DFT results

| Crystal | Symmetry | System | Theory | Calculated bandgap [eV] | experiment |
|---|---|---|---|---|---|
| Na₃V₆N₁₁ | P4bm, No. 100 | -2% strain applied along the [100] axis | PBE0 | 2.43 | - |
| ice VIII (dihydrogen monoxide) | I4₁/amd, No. 141 | sheared by +5.4% between the [110] and [001] axes | HSE06@PBE | 7.28 | unstrained H2O (ice, P63/mmc): optical gap 7.4 eV (ultraviolet absorption edge) |